Sc3Zr5N8 in R-3m, rhombohedral, interstitial S (S_i)
functional: r²SCAN
remark: with one N atom pushed out of its site, with the framework broken
E_bind (single S interstitial): -5.00 eV

ditungsten carbide in Pbcn, orthorhombic, interstitial S (S_i)
functional: r²SCAN
E_bind (single S interstitial): -4.17 eV
volume change on inserting one S atom: 13.7 Å3
difference in total cell magnetic moment (with minus without one interstitial S atom): 0.00 Bohr magnetons

Co24Pt5 in I-43m, cubic, interstitial S (S_i)
functional: r²SCAN
E_bind (single S interstitial): -0.98 eV
volume change on inserting one S atom: 14.6 Å3
difference in total cell magnetic moment (with minus without one interstitial S atom): -0.53 Bohr magnetons

Al3O3N in R-3m, rhombohedral, interstitial S (S_i)
functional: r²SCAN
remark: with the framework broken
E_bind (single S interstitial): -7.13 eV

Mg2As2O7·2H2O in P21/c, monoclinic, interstitial S (S_i)
functional: r²SCAN
remark: with the framework broken
E_bind (single S interstitial): -2.29 eV

La4Pd3Sn in Pmm2, orthorhombic, interstitial S (S_i)
functional: r²SCAN
E_bind (single S interstitial): 2.90 eV
volume change on inserting one S atom: 18.8 Å3
difference in total cell magnetic moment (with minus without one interstitial S atom): 0.00 Bohr magnetons

ordered Mg0.5Cd0.5Te in P-4m2, tetragonal, interstitial S (S_i)
functional: r2SCAN+rVV10
E_bind (single S interstitial): -0.63 eV
volume change on inserting one S atom: 19.8 Å3
difference in total cell magnetic moment (with minus without one interstitial S atom): 0.00 Bohr magnetons

ZrNbAl6 in P4/mmm, tetragonal, interstitial S (S_i)
functional: r²SCAN
remark: with the framework broken
E_bind (single S interstitial): -1.68 eV

scrutinyite (lead dioxide), interstitial S (S_i)
functional: r²SCAN
remark: for that concentration alone, with the framework broken
E_bind (single S interstitial): 1.53 eV

YTa3N6 in P21/m, interstitial S
functional: r²SCAN
E_bind (single S interstitial): -3.41 eV
volume change on inserting one S atom: 30.4 Å3
difference in total cell magnetic moment (with minus without one interstitial S atom): 0.00 Bohr magnetons

Ba2Pd9Sb3 in C2/c, monoclinic, interstitial S (S_i)
functional: r²SCAN
E_bind (single S interstitial): 0.37 eV
volume change on inserting one S atom: 26.6 Å3
difference in total cell magnetic moment (with minus without one interstitial S atom): 0.00 Bohr magnetons

TaNb2B4 in Immm, orthorhombic, interstitial S (S_i)
functional: r²SCAN
E_bind (single S interstitial): -7.62 eV
volume change on inserting one S atom: 20.4 Å3
difference in total cell magnetic moment (with minus without one interstitial S atom): 0.00 Bohr magnetons

Sc4HfN5 in Immm, interstitial S
functional: r²SCAN
remark: with one N atom pushed out of its site
E_bind (single S interstitial): -6.08 eV
volume change on inserting one S atom: 20.9 Å3

La2ZnO4 in Pnma, orthorhombic, interstitial S (S_i)
functional: r²SCAN
E_bind (single S interstitial): -0.78 eV
volume change on inserting one S atom: 11.6 Å3
difference in total cell magnetic moment (with minus without one interstitial S atom): 0.00 Bohr magnetons

Zr2TiC2 in C2/m, monoclinic, interstitial S (S_i)
functional: r²SCAN
remark: with one C atom pushed out of its site, with the framework broken
E_bind (single S interstitial): 2.83 eV

perovskite SrBiO3, interstitial S (S_i)
functional: r²SCAN
E_bind (single S interstitial): 0.04 eV
volume change on inserting one S atom: 61.5 Å3